r²SCAN gives Ta$_2$VC (P6$_3$/mmc, No. 194) (on the lattice of Ta2AlC) a net magnetic moment μ of 0.51 μB/atom. HSE03 gives Mn4Rh4Bi3Sb (P-43m) a net magnetic moment μ of 1.39 μB/atom.